Simulation summary

With rev-vdW-DF2, we obtain for B₅BaKO₉ (No. 14) a lattice constant a of 6.703 Å, a lattice constant b of 14.497 Å, a lattice constant c of 8.412 Å and a cell angle β of 104.67 degrees.